Simulation summary

Calculations on Al_i in amorphous TeO2 (charge +1, mean over cells' lowest sites) with r²SCAN (remark: a learned potential made the glass) yield a Bader partial charge of aluminum of 2.58 e and a M_tot of 0 Bohr magnetons.
With r²SCAN, we obtain for Cl on O's site next to N on O's site in monoclinic ZrO2 (space group P21/c) (charge +3, at a 3-fold site of O, C1 symmetry, atom: the defect's N, with 1 O and 2 Zr as neighbours) an on-site IFC along the stiffest principal axis (rest of the lattice fixed) of 31.8 eV/Å², a self-force constant along the middle principal axis with the rest of the lattice frozen of 15.8 eV/Å² and a minimum principal value of the onsite force-constant tensor Φ_ii (all other atoms clamped) of 5.74 eV/Å².
With PBEsol ΔSCF on r²SCAN geometries, we obtain for substitutional fluorine on the oxygen site in sapphire (alumina) (charge +1, atom: O with 4 Al at 1.87 to 1.96 Å, 2.6 Å from the defect) (remark: such values missed their lab check) an O 1s core-level binding energy shift from the defect-free crystal of 0.60 eV.
With r²SCAN+rVV10, we obtain for a wurtzite-type AlN(0001) capacitor with N-terminated TiN(111) electrodes at zero bias (8 cation planes thick, rock-salt TiN strained to fit the film, abrupt single-domain model, at the interface that the polarization points away from) (remark: not checked against measurements; an electrode reconstructed) an interfacial separation (outermost film cations to first electrode plane) of 2.93 Å, a corrugation of the electrode plane nearest the film of 0.00 Å, a Bader charge per unit area of the electrode half nearer the interface of 4.13 e/nm², an avg. Bader charge, outermost film N of -2.20 e and a maximum height of the film's N atoms above its outermost cation plane of 0.57 Å.
Calculations on an H atom (of a hydroxyl; nearest O at 0.984 and 1.75 Å; its O has In at 2.07 Å (which has 6 O), In at 2.26 Å (6 O)) at interstitial H (charge +1; as a hydroxyl; nearest metals Ga at 2.4 Å, In at 2.6 Å, In at 2.9 Å, In at 3.1 Å and In at 3.3 Å) in amorphous 10:1:1 indium-gallium-zinc oxide with HSE06 on r²SCAN geometries (remark: such values missed their lab check, which had only other elements; a learned potential made the glass; includes a lasting rearrangement of the glass) yield a C_Q (e²qQ/h) of ²H of 0.234 MHz and an electric field gradient asymmetry parameter of 0.09.
With HSE, we obtain for N_O in a-InGaZnO4 (cooling rate 3 K/ps) (at an O site originally bonded to Ga at 1.84 Å, In at 2.06 Å, In at 2.12 Å) (remark: a learned potential made the glass; not checked against measurements, and a related check on crystals missed; one site in one model) an E(+/-) - E_VBM of 1.65 eV.
Calculations on Si(100)-(2×1) with one F on each dimer atom, with adsorbed AlMe2Cl (coverage 0.85 per nm², intact) with r²SCAN+rVV10 (remark: not checked against measurements; counts from the monomer, though the vapour can be largely dimers; at best metastable, as a reacted form is lower in r2SCAN+rVV10) yield an energy of adsorption, negative when adsorption is favorable of -0.92 eV.
Calculations on P on Ga's site in wurtzite GaN (space group P63mc) (charge +2, no free-carrier scattering, 1e20 defects/cm³, averaged over directions) with r²SCAN + T-matrix and Boltzmann transport (remark: this method missed its lab check on dopants that give free carriers; the defect's scattering is probably a little low) yield a 200 K lattice thermal conductivity of 238 W m-1 K-1, a 400 K lattice thermal conductivity of 108 W m-1 K-1 and a 600 K lattice thermal conductivity of 72.8 W m-1 K-1.
Calculations on the gas-phase electron-impact dissociative ionization AuI2 + e⁻ → I⁺ + AuI + 2e⁻ with r²SCAN-D4//ωB97X-D3(BJ) (remark: not checked against measurements) yield a thermochemical threshold E_th(0 K) of 12.71 eV.
With r²SCAN + transition-state theory, we obtain for H interstitial in 1:1:4 (In:Ga:Zn) amorphous In-Ga-Zn oxide (156-atom sample no. 5) (remark: a learned potential made the glass; not checked against measurements) a proton/deuteron diffusivity ratio (100 °C) of 2.1, a proton/deuteron diffusivity ratio (200 °C) of 1.7, a proton/deuteron diffusivity ratio (300 °C) of 1.6 and a proton/deuteron diffusivity ratio (400 °C) of 1.5.
With transition-state theory on rev-vdW-DF2//r²SCAN+rVV10, we obtain for the reaction MoO2Cl2 → MoOCl2* + O* at a full inhibitor layer of pyridine (bound by pyridine → C5H4N* + H*; 3.8 per nm²) on bare C54-phase TiSi2(001) (1.57 nm² cell, gas at 10 Pa) (remark: not checked against measurements; a lower path may exist; from a constrained structure, not a true saddle; the adsorbed precursor is ionized, so this holds only at about one per cell; the rate leaves out the wait in a deeper state, so may be far too fast; the slab has a lower form; the top may be a constrained point on the way into the layer; with estimated vibrations) an E_a(from adsorbed state, 400 °C) in the Arrhenius rate law of 0.29 eV, a log k (base 10, k in s⁻¹) for the surface reaction from the adsorbed state at 400 °C of 10.0 and a log10 of the forward turnover frequency in s⁻¹ at 400 °C, neglecting the reverse reaction of 4.0.
Calculations on a Zn atom (bonded to 5 O at 1.98 to 2.30 Å) in a-In-Zn-O (cation ratio In:Zn = 1:1) (defect-free, quenched sample 2) with r²SCAN with semicore states (remark: such values missed their lab check; a learned potential made the glass; the sign means little, as η is near 1) yield a ⁶⁷Zn C_Q of 15.0 MHz.